scandium aluminum gallium oxide (ScAlGa$_6$O$_{12}$) (P1, no. 1)
functional: DFT (PBE)
average distance d$_{avg}$ from Al to the 4 nearest atoms: 1.788 angstrom

ordered Al$_{0.5}$In$_{0.5}$B$_2$N$_3$ (Cm, no. 8)
functional: DFT (PBE)
average distance d$_{avg}$ from Al to the 4 nearest atoms: 1.928 angstrom
average distance d$_{avg}$ from In to the 4 nearest atoms: 2.123 angstrom

ordered Ga$_{0.5}$Al$_{0.125}$In$_{0.375}$P (Pm, no. 6)
functional: DFT (PBEsol)
average distance d$_{avg}$ from Al to the 4 nearest atoms: 2.378 angstrom
average distance d$_{avg}$ from In to the 4 nearest atoms: 2.515 angstrom

ordered Al$_{0.75}$In$_{0.25}$P$_{0.75}$As$_{0.25}$ (Amm2, no. 38)
functional: DFT (PBEsol)
average distance d$_{avg}$ from Al to the 4 nearest atoms: 2.407 angstrom

AlScO3 (C2/m)
functional: DFT (PBEsol)
average distance d$_{avg}$ from Al to the 4 nearest atoms: 1.787 angstrom

ordered LiAl$_{0.25}$Ga$_{0.75}$O$_2$ (P1, no. 1)
functional: DFT (r2SCAN)
average distance d$_{avg}$ from Al to the 4 nearest atoms: 1.770 angstrom

indium aluminum gallium nitride (InAl$_4$GaN$_6$) (P1, no. 1)
functional: DFT (PBEsol)
average distance d$_{avg}$ from Al to the 4 nearest atoms: 1.903 angstrom

ordered Al$_{0.75}$Ga$_{0.25}$P$_{0.5}$As$_{0.5}$ (Pm, no. 6)
functional: DFT (PBEsol)
average distance d$_{avg}$ from Al to the 4 nearest atoms: 2.414 angstrom
average distance d$_{avg}$ from Ga to the 4 nearest atoms: 2.405 angstrom